{"compound": "La2Te2S", "space_group": "R-3m", "system": "+3% biaxial strain in the (0001) plane, other dimensions held", "method": "HSE06+D3", "computed smallest direct gap [eV]": 2.148, "hole mass (harmonic mean over directions) [m_e]": 1.189, "energy relative to the unstrained cell [meV/atom]": 12.67, "mean in-plane stress, positive in tension [GPa]": 1.814}
{"compound": "trigonal NbMo2Si3C6", "space_group": "P3m1, No. 156", "method": "HSE06", "density of states within about 0.4 eV of the Fermi level [states/eV per atom]": 0.222}